Computed values

According to HSE06, Ag3PSe4 (100) (Pmn21) (15.7 Å film) has a calculated minimum direct band gap of 1.920 eV.

According to N12-SX, PtGeS (100) (Pca21) (8.8 Å film) has a calculated minimum direct band gap of 0.664 eV.

At the HSE06 level, the (11-20) surface of LiAuH2 (R-3m) (4.7 Å film) shows a calculated minimum direct band gap of 2.865 eV.

According to HSE12, Ba2Se3 (Cmc21) has a calculated minimum direct band gap of 2.024 eV.

At the HSEsol level, K3In2Br5 (I4/mmm) shows a calculated minimum direct band gap of 2.428 eV and a directionally averaged hole effective mass (harmonic mean) of 0.443 m₀.

According to HSEsol, the (11-20) surface of BaSrSeTe (R3m) (11.6 Å film) has a calculated minimum direct band gap of 2.203 eV.

According to mTASK, AuAlS2 (010) (P2/c) (7.1 Å film) has a calculated minimum direct band gap of 2.842 eV.

At the PBEsol level, RuSeTe (P213) shows a calculated minimum direct band gap of 0.518 eV.

At the sX-LDA level, Cd2ZnSeTe2 (100) (Cmc21) (19.8 Å film) shows a calculated minimum direct band gap of 1.775 eV.

At the r2SCAN+D4 level, ordered In0.2Ga0.8P0.4As0.6 (100) (I-4m2) (8.0 Å film) shows a calculated minimum direct band gap of 1.547 eV.

At the rev-vdW-DF2 level, a two-dimensional crystal of LuH2Br (R-3m) (2 layers) shows a calculated minimum direct band gap of 1.766 eV.

At the HSE06 level, Ba2Cu2HfS5 (C2/m) shows a calculated minimum direct band gap of 1.332 eV and a directionally averaged hole effective mass (harmonic mean) of 0.548 m₀.

At the WC level, YScCS (11-20) (R3m) (5.3 Å film) shows a calculated minimum direct band gap of 0.266 eV.

According to N12-SX, a two-dimensional crystal of InPbClI2 (Cmcm) (1 layer) has a calculated minimum direct band gap of 3.257 eV.

According to r2SCAN-L, BeCd4SSe4 (R3m) has a calculated minimum direct band gap of 1.130 eV.

According to HSE06, TlHClBr (010) (Cm) (7.5 Å film) has a calculated minimum direct band gap of 4.262 eV.

At the HSE06 level, germanium dioxide (001) (Pnma) (12.2 Å film) shows a calculated minimum direct band gap of 2.585 eV. Experiment gives bulk GeO2 (rutile, P42/mnm) a band gap of 4.6 eV.

At the HSE06 level, PtTeCl2 (P-1) shows a calculated minimum direct band gap of 1.916 eV.

According to HISS, SrWGaO5 (010) (C2/c) (9.1 Å film) has a calculated minimum direct band gap of 3.202 eV.

At the PBEsol level, the (11-20) surface of AgTlO2 (R-3m) (8.6 Å film) (remark: doubtful: the gap is so narrow that the bands may be crossed or inverted) shows a calculated minimum direct band gap of 0.109 eV.

At the HSE12 level, ordered YAs0.2Sb0.8 (100) (I4/mmm) (4.3 Å film) shows a calculated minimum direct band gap of 1.812 eV.

According to r2SCAN, the (010) surface of Ge2Si5C (Cm) (7.3 Å film) has a calculated minimum direct band gap of 0.580 eV.

According to HSE06+D3(BJ), Ga2Se3 (C2/m) has a calculated minimum direct band gap of 2.046 eV and a directionally averaged hole effective mass (harmonic mean) of 0.554 m₀. Experimentally, Ga2Se3 (α, sphalerite, F-43m) has a smallest direct gap of 2.1 eV.

According to HSE12+SOC, the (010) surface of In3Al2NP4 (Cm) (7.8 Å film) has a calculated minimum direct band gap of 2.583 eV.